TiPtS2Se2 (P-3m1), -1.5% biaxial strain in the (11-20) plane by BEEF-vdW => volume per atom 22.6 Å³/atom